The band of the scissor of NH2 bonded to Si (one mode per cell) at the reacting site after the step N-H* + SiH3(NiPr2) → N-SiH3* + HNiPr2 on β-Si3N4(0001) with 6.0 NH2 and 6.0 NH per nm² (1.5 nm² cell) was studied in r²SCAN+rVV10 (remark: not checked against measurements; the product may have lower forms), where its infrared intensity (per cell, field normal to the surface) equals 28 km/mol.
a shorted capacitor of tetragonal (P4mm) PbTiO3 (001) between RuO2-ended SrRuO3(001) electrodes (17 cation planes thick, ending in PbO, cubic perovskite SrRuO3 strained to fit the film, abrupt single-domain model, with Ba in place of all the outermost cations at its top interface, polarized toward the top interface, at the interface that the polarization points toward) was studied in r²SCAN+rVV10 (remark: not checked against measurements), where its areal density of contacts from the film's Ba to the electrode's Ru equals 26.6 per nm², its shortest length of contacts from the film's Ba to the electrode's Ru equals 3.36 Å, its mean length of contacts from the film's Ba to the electrode's Ru equals 3.36 Å, its areal density of contacts from the film's Ba to the electrode's Sr equals 6.6 per nm², its shortest length of contacts from the film's Ba to the electrode's Sr equals 3.97 Å and its mean length of contacts from the film's Ba to the electrode's Sr equals 3.97 Å.
interstitial H in amorphous In-Sn-Zn oxide (In:Sn:Zn = 3:1:2) (145-atom sample no. 4) was studied in r²SCAN + transition-state theory (remark: a learned potential made the glass; not checked against measurements), where its ratio of the proton's diffusivity to the deuteron's (at 100 °C) equals 1.3, its ratio of the proton's diffusivity to the deuteron's (at 200 °C) equals 1.3, its ratio of the proton's diffusivity to the deuteron's (at 300 °C) equals 1.3 and its ratio of the proton's diffusivity to the deuteron's (at 400 °C) equals 1.3.
Within PBEsol, Ca3Ag2Al7 in No. 166 (structure optimized with r2SCAN) is found to have a ballistic conductance per area (across the (0001) plane) of 0.329 ×10¹⁵ S/m², a ballistic conductance per area (across the (10-10) plane) of 0.525 ×10¹⁵ S/m², a ballistic conductance per area (across the (11-20) plane) of 0.540 ×10¹⁵ S/m² and a ballistic conductance per area (across the (10-11) plane) of 0.520 ×10¹⁵ S/m².
Within ωB97M-V//PBE0-D3(BJ), the gas-phase reaction InMe2(tBu) → InMe2 + tBu (remark: not checked against measurements) is found to have a bond dissociation enthalpy at 298 K of 216.1 kJ/mol, a Gibbs energy of reaction at 298 K and 1 bar of 164 kJ/mol, a Gibbs energy of reaction at 500 K and 1 bar of 127 kJ/mol and a Gibbs energy of reaction at 700 K and 1 bar of 91 kJ/mol.
Within PBEsol, the asymmetric 46.8° grain boundary (1 -12 8)/(14 -3 2) (Σ19) in fcc Cu (remark: not checked against measurements) is found to have a grain boundary energy of 0.78 J/m².
Within PBEsol on HSE06 geometries, a vacancy of N next to interstitial H in wurtzite GaN in P63mc (charge +1, spin 1/2, about Cs symmetry, nucleus: Ga with 4 N at 1.94 to 1.95 Å, 3.12 Å from the atom with the most spin, mean of 2 alike) (remark: this charge is never the stable one; the isotropic part lacks core polarization) is found to have an isotropic ⁶⁹Ga hyperfine coupling a of 61.6 MHz and an axial ⁶⁹Ga hyperfine coupling b (A∥ = a + 2b) of 2.84 MHz.
Within ωB97M-V//ωB97X-D3(BJ), the gas-phase dissociative electron attachment e⁻ + Sc(vinyl)Cl2 → ScCl2⁻ + C2H3 (remark: not checked against measurements) is found to have a thermochemical threshold energy at 0 K of 1.94 eV.
a (111) superlattice of perovskite SrTiO3 and SrHfO3 (3 and 1 cation planes in turn, stress-free, space group P-1) was studied in HSE06 on r²SCAN+rVV10 geometries (remark: not checked against measurements), where its calculated band gap equals 3.82 eV.
Within RPBE//r²SCAN+rVV10, the reaction Hf(NMe2)3* → Hf(NMe2)2* + NMe2* (further dissociation; following Hf(NMe2)4 → Hf(NMe2)3* + NMe2*; the grafted Hf is bonded to one N of the surface) on bare TiN(100) (1.16 nm² cell) (remark: not checked against measurements; its electronic state is in doubt) is found to have an activation barrier of 1.56 eV.
The nearest metal to an H on metal at interstitial H (charge -1) in amorphous mixed oxide of indium, gallium and zinc in the atomic proportions 5:1:6 was studied in r2SCAN (remark: such values missed their lab check, which had only other elements; a learned potential made the glass; some sites include a lasting rearrangement of the glass; most sites probably have a lower form), where its size of the quadrupole coupling C_Q of ¹¹⁵In (mean over 6 sites where that is In) equals 199 MHz, its size of the quadrupole coupling C_Q of ¹¹⁵In (lowest of 6 sites where that is In) equals 165 MHz, its size of the quadrupole coupling C_Q of ¹¹⁵In (highest of 6 sites where that is In) equals 250 MHz and its scatter (1σ) of the size of the quadrupole coupling C_Q of ¹¹⁵In (over 6 sites where that is In) equals 36 MHz.
Within PBEsol + Boltzmann transport with electron-phonon scattering, B2 YCu (remark: the same calculation in r2SCAN missed its lab check on Hall coefficients for a constant mean free path) is found to have an ordinary weak-field Hall coefficient at 295 K (negative if electron-like) of 1.84 ×10⁻¹⁰ m³/C and a phonon-limited Hall mobility at 295 K of 11 cm²/(V s).
Within r²SCAN+rVV10, the band of the antisymmetric C-H stretch of CH3 bonded to N (the lower in wavenumber of 2 such; 9 modes per cell) at the reacting site after the step O-H* + Hf(NMe2)4 → O-Hf(NMe2)3* + HNMe2 on Ge(100)-(2×1), with one OH and one H on each dimer, and every OH on the same side of the row (1.3 nm² cell) (remark: the product may have lower forms) is found to have a harmonic wavenumber (intensity-weighted mean) of 2991 cm-1, an anharmonic wavenumber (Morse estimate) of 2856 cm-1 and a harmonic wavenumber with D in place of H of 2214 cm-1.
Within HSE06 (relaxed in HSE06) + transition-state theory with r²SCAN prefactors, H interstitial in amorphous InGaZnO4 (cooling rate 270 K/ps) (site-averaged) (remark: a learned potential made the glass; not checked against measurements; only 14 of 32 sites gave a value; in r2SCAN it would probably ionise first at some sites; a larger cell would probably lower r2SCAN's barrier at some sites) is found to have a log10 of the lowest-barrier hop's rate per second (charge -1, from H on metal to a hydroxyl, at 100 °C) of -0.1, a log10 of the lowest-barrier hop's rate per second (charge -1, from H on metal to a hydroxyl, at 250 °C) of 3.7 and a log10 of the lowest-barrier hop's rate per second (charge -1, from H on metal to a hydroxyl, at 400 °C) of 5.9.
The reaction AlMe2(OiPr) → AlMe2* + OiPr* (AlMe2(OiPr) = isopropoxodimethylaluminium) on clean Mo(110) (surface cell area 1.12 nm²) was studied in r²SCAN+rVV10 (remark: other bonds change too), where its Al-O distance at the transition state (a bond that the reaction breaks) equals 2.57 Å and its lower bound on the transition state's imaginary frequency equals 209 cm-1.
Within r²SCAN-D4//ωB97X-D3(BJ), the gas-phase dissociative ionization e⁻ + MoCpCl → MoCl + Cp⁺ + 2 e⁻ (remark: not checked against measurements) is found to have a thermochemical threshold energy at 0 K of 11.79 eV.
Within r²SCAN+rVV10, the initially bare amorphous HfO2 surface at an adsorbed HBr coverage of 7.5 nm⁻² (1.20 nm² supercell) (remark: a rebuilt layer, which a real surface needn't reach; one patch of a glass that a learned potential made) is found to have a number of broken back bonds in the cell of 6.
Within PBE0-D3(BJ)//ωB97X-D3(BJ), gaseous SiH2(OSiH3) (name: dihydrido(siloxo)silicon) (remark: not checked against measurements) is found to have a vertical ionization energy of 8.33 eV, an adiabatic ionization energy of 7.17 eV, a vertical electron affinity of 0.64 eV, an adiabatic electron affinity of 1.40 eV and an anion vertical detachment energy of 2.16 eV.
Within ωB97M-V//ωB97X-D3(BJ), the gas-phase dissociation GaMe(NMe2)⁺ → Ga(NMe2) + CH3⁺ (remark: not checked against measurements) is found to have a dissociation energy at 0 K of 4.73 eV.
Within PBEsol, planar-constrained hexagonal h-GaN with 4.17% of the cations replaced by Mg and 4.17% by Hf (zero pressure, one Ga44Mg2Hf2N48 SQS) (remark: not checked against measurements) is found to have a lattice constant a of 3.336 Å and a lattice constant c of 4.692 Å.
a Ge dangling bond (backed by two Si and one Ge) near the interface of SiO2 on relaxed Si0.75Ge0.25(001) (1.4 Å into the Si0.75Ge0.25 from interface 1, total charge 0, reaction: Ge• + H2 → Ge-H + H) was studied in r2SCAN (remark: one path at one site in one model; the released atom ends up bonded, not free; the same calculation in HSE06 missed its lab check), where its energy of the transition state relative to the neutral dangling bond alone and H2 in the gas equals 1.54 eV, its energy of the final state relative to the neutral dangling bond alone and H2 in the gas equals 0.65 eV and its reaction energy from separated reactants to separated products equals 1.59 eV.
Within HSE06 ΔSCF, an Al atom (bonded to 1 H at 1.62 Å and 3 O at 1.71 to 1.81 Å; bonded to the added H; at the interface) at interstitial H (charge -1; 0.3 Å into the amorphous SiO2 from the interface) in a stack of a-Al2O3/a-SiO2 stack (remark: atoms' shifts narrowly missed their lab check; one small model of the interface; includes a wider rearrangement of the stack; atoms move off their sites; the frozen core made Al's shifts 12% off in test molecules) is found to have a core-level Al 2p binding-energy shift (relative to the mean line inside the amorphous Al2O3 without the defect) of -1.01 eV.
Within HSE06, an O vacancy holding one H in amorphous Ga-Zn oxide (Ga:Zn = 1:5) (remark: a learned potential made the glass; not checked against measurements) is found to have a standard deviation over sites of the reaction energy per H of filling the vacancy from H2 gas (charge 0 when empty and +1 when filled, Fermi level at the conduction band minimum) of 0.28 eV and a standard deviation over sites of the reaction energy per H of filling the vacancy from H2 gas (charge +2 when empty and +1 when filled, Fermi level at the conduction band minimum) of 0.51 eV.
Within transition-state theory on PBEsol, a single Ru adatom at a B step (with a triangular microfacet) of Ru(0001), with Cu in every third edge site (remark: the same calculation in r2SCAN+rVV10 missed its lab check on barriers; functionals disagree on its spin; the added element's arrangement is assumed) is found to have a rate per path of hopping along the step's foot (25 °C) of 0.00012 s⁻¹, a rate per path of hopping along the step's foot (100 °C) of 0.21 s⁻¹, a rate per path of hopping along the step's foot (250 °C) of 1000 s⁻¹ and a rate per path of hopping along the step's foot (400 °C) of 110000 s⁻¹.